Calculated properties

wurtzite AlN, iron atom occupying an aluminum lattice site, charge state +1, 4 unpaired electrons by HSE06 → minimum iron–nitrogen separation r_min 1.90 Å, spring constant for stretching between iron and the closest nitrogen atom 5.7 eV/Å², d(Fe–N) for the 2nd–4th nearest N atoms 1.91 Å, Fe–N stretching force constant for the 2nd to 4th nearest N atoms 9.6 eV/Å²